Computed values

crystal, space group, case, theory, resistivity ρ at 300 K [μΩ-cm], observed
TaW, Pmm2, -, DFT-PBEsol, 66, -
HfMoB2, Amm2, on the lattice of TaMoB2, DFT-r2SCAN, 13, -
Ta3MoN4, P-6m2, -, DFT-r2SCAN, 33, -
Cu₃Mg₂Ge, "R3̄m, #166", -, DFT-PBEsol, 8, -
Sc4TiN4, I4/m, -, DFT-r2SCAN, 31, -
AuPd4In, P3m1, -, DFT-PBEsol, 18, -
Pt4AuCu, P4/mmm, -, DFT-r2SCAN, 13, -
Y₂SiSe, "P4/mmm, #123", keeping the Sc₂SiSe lattice, DFT-PBEsol, 13, -
Mo₂VNb, "Imm2, #44", -, DFT-r2SCAN, 8, -
CoGe2, Fm-3m, -, DFT-r2SCAN, 19, CoGe2 (phase not stated): resistivity = 35 μΩ cm
VGe, "P2₁3, #198", -, DFT-r2SCAN, 31, -
InTi₃B₄, "Pmmm, #47", keeping the Sc₃InB₄ lattice, DFT-PBEsol, 33, -